Simulation summary

Crystal & Symmetry & Case & Theory & Result \\
\hline
Co$_2$TiGa intermetallic & Fm$\bar{3}$m & vacancy: Co & r2SCAN, with the LDA for the positron & positron lifetime in the perfect crystal 104 ps; share of the positron within 2 Å of the missing Co 82 % \\
Zr2Si & I4/mcm & - & r2SCAN, with the LDA for the positron & positron lifetime in the perfect crystal 150 ps \\